DFT results

crystal  symmetry  method  result
hexagonal Y₆GaSn₂  P6̄2m  r2SCAN  G 40.5 GPa; Young's modulus (Y) 99.7 GPa; negative ratio of transverse to axial strain 0.23; ρ 5.47 g cm⁻³; bulk modulus 61.2 GPa; universal anisotropy index (5G_V/GR + KV/KR − 6) 0.17
tetragonal Ba₂Pd₃ZnGe₄  P4̄m2  r2SCAN  nearest-neighbour Pd–Ge distance 2.57 angstrom; nearest-neighbour Zn–Ge distance 2.61 angstrom; nearest-neighbour Ba–Ge distance 3.44 angstrom
tetragonal CsLiS  P4/nmm  r2SCAN+rVV10  E_form -1.4 eV/atom
orthorhombic MnFeO(BO₃)  Pnma  HSE06  max. abs. magnetic moment per Mn atom (within atomic spheres) 4.15 μB; max. abs. magnetic moment per Fe atom (within atomic spheres) 4.03 μB; max. abs. magnetic moment per O atom (within atomic spheres) 0.33 μB
monoclinic C₁₅H₁₂ClN₅O  P2₁  HSE06  calculated min. direct gap 3.89 eV; calculated energy gap including spin-orbit interaction 3.81 eV
tetragonal LaCu₂In₂  I4/mmm  r2SCAN  occupation n_5s per In atom 1.1; normalized first moment of the occupied In 5s projected density of states about EF -5.63 eV; occupation n_5p per In atom 2.3; normalized first moment of the occupied In 5p projected density of states about EF -2.73 eV
Y2Pd3Pt3  Pmmm  r2SCAN  E_form -1.0 eV/atom
orthorhombic CsCuPuSe₃  Cmcm  HSE06  calculated min. direct gap 1.17 eV